First-principles data

Formula & Space group & System & Method & Remark & Result \\
\hline
HfAl$_3$ & I4/mmm & nearest-neighbor $\mathrm{C_{i}}$–$\mathrm{V_{Al}}$ pair, vacancy on the 4d Al site, in a hole beside the vacant site, D022 structure & LAK + defect scattering theory & not checked against measurements & residual resistivity in the dilute limit (averaged over directions) 26.0 μΩ cm per at.% \\
layer of (001)-oriented m-HfO$_2$ with an amorphous SiO$_2$ underlayer & - & O atom (bonded to 4 Hf at 2.08 to 2.20 Å; 2.7 Å from the defect's centre; 5.2 Å into the monoclinic HfO2 from the interface) at an O vacancy (charge -2; 5.9 Å into the monoclinic HfO2 from the interface) in a stack & HSE06 ΔSCF & atoms' shifts narrowly missed their lab check; one small model of the interface & core-level O 1s binding-energy shift (relative to the same atom without the defect) -0.65 eV \\
electron-attachment-induced cleavage of vapor-phase PCl$_2$(NiPr$_2$) into neutral PCl(NiPr$_2$) and the atomic chlorine anion & - & - & B2GP-PLYP-D3(BJ)//ωB97X-D3(BJ) & not checked against measurements & thermochemical threshold energy at 0 K -0.06 eV \\
Zn on Hf's site near the interface of amorphous HfO2 on amorphous In3GaZn2O8 & - & 2.0 Å into the amorphous HfO2 from interface 1, at a site bonded to 8 O & HISS & one site in one model; includes a wider rearrangement of the stack; involves a charge at which the stack's own anions bond to each other; not converged with the cell's size; the same calculation in HSE06 missed its lab check & effective correlation energy U (charge +1) -1.25 eV; effective correlation energy U (charge 0) 1.12 eV; effective correlation energy U (charge -1) -0.40 eV \\
Al(CH$_3$)F$_2$/Ni$_2$Al$_3$(10-11) (Al-terminated) & - & - & optB88-vdW//rev-vdW-DF2 & the same calculation in rev-vdW-DF2 missed its lab check & adsorption energy (negative if bound) -2.43 eV; formation energy (against Al(s), CH4(g), HF(g) and H2(g)) -4.78 eV \\
Os at the Cu/β-Si$_3$N$_4$ coincidence phase boundary, (111) plane of Cu against (0001) plane of β-Si$_3$N$_4$ & - & 1 solute per 0.50 nm², 9:1 surface unit cell match, twist angle 0°, Si$_3$N$_4$ strain -0.3% and -0.3% & RPBE & the same calculation in r2SCAN missed its lab check; an idealized interface, with no sites tried inside the Si3N4; the conductor would break within itself first; the fracture surfaces are metastable & Rice-Wang change in the work of separation per solute atom (negative if embrittling) (solute on the Cu fracture surface) 0.48 eV \\
a-InGaZnO (In:Ga:Zn = 1:1:4) & - & Ga atom (bonded to 4 O; 3.94 Å from the defect) at interstitial H (charge -1; as a hydroxyl; nearest metals Zn at 2.5 Å, In at 2.6 Å, Zn at 2.9 Å, In at 2.9 Å and Zn at 3.4 Å) & r2SCAN meta-GGA & such values missed their lab check; a learned potential made the glass; metals trap two of the electrons, and in HSE06 such forms are almost never as stable as charge +1; includes a lasting rearrangement of the glass & quadrupole coupling C_Q of ⁷¹Ga -12.8 MHz; field-gradient asymmetry η 0.51 \\
O diffusion along the coincidence interface of Rh(111) with N-terminated wurtzite AlN(000-1) & - & 4:3 lattice match, 30° rotation, strains of -0.1% and -0.1% in AlN & r2SCAN meta-GGA & this method missed its lab check; an idealized interface; metastable, as the host can rebuild around the defect & activation energy including any defect formation (along [-101]) 1.73 eV; activation energy including any defect formation (along [1-21]) 1.73 eV; activation energy in the easiest direction minus the bulk's 0.21 eV; activation energy in the easiest direction minus the bulk's, plus the segregation energy -1.11 eV \\
a-GaZnO (Ga:Zn = 1:2) & - & Zn atom (bonded to 4 O; 3.69 Å from the defect) at an O vacancy (charge +2; the missing O was bonded to 1 Ga and 3 Zn; nearest metals Zn at 2.5 Å, Zn at 2.7 Å, Zn at 2.8 Å, Zn at 2.9 Å and Ga at 3.0 Å) & LAK on r²SCAN geometries & such values missed their lab check; a learned potential made the glass; includes a lasting rearrangement of the glass; the sign means little, as η is near 1 & quadrupole coupling C_Q of ⁶⁷Zn -24.9 MHz \\
gas-phase formation of NbFI$_4$ and HF from NbF$_2$I$_3$ and HI by protonolysis & - & - & transition-state theory with Eckart tunneling on CCSD(T)//ωB97X-D3(BJ) & the same calculation in ωB97M-V missed its lab check on rates; its basis overbinds saddles with such heavy atoms, so the barrier is probably too low & log10 of the rate constant in cm³ molecule⁻¹ s⁻¹ (100 °C, high-pressure limit) -20.4; log10 of the rate constant in cm³ molecule⁻¹ s⁻¹ (200 °C, high-pressure limit) -19.0; log10 of the rate constant in cm³ molecule⁻¹ s⁻¹ (300 °C, high-pressure limit) -18.0; log10 of the rate constant in cm³ molecule⁻¹ s⁻¹ (400 °C, high-pressure limit) -17.3 \\
amorphous In-Ga oxide (In:Ga = 1:5) & - & O atom (bonded to 3 Ga; 3.15 Å from the defect) at interstitial H (charge +1; as a hydroxyl; nearest metals Ga at 2.4 Å, In at 2.6 Å, Ga at 2.7 Å, Ga at 2.9 Å and Ga at 3.0 Å) & LAK on r²SCAN geometries & such values missed their lab check; a learned potential made the glass & quadrupole coupling C_Q of ¹⁷O 6.39 MHz \\
zincblende boron phosphide & F-43m & $\mathrm{As_{i}}$, q = +1, without phonon-carrier scattering & r²SCAN + T-matrix and Boltzmann transport & this method missed its lab check on dopants that give free carriers; rough, as it's largely extrapolated to long waves & lattice thermal conductivity at 300 K (1e21 defects/cm³) 32.7 W/(m K) \\